Computed values

Within r²SCAN+rVV10, Na3BiTe3 (P213) is found to have a bulk modulus B of 18 GPa.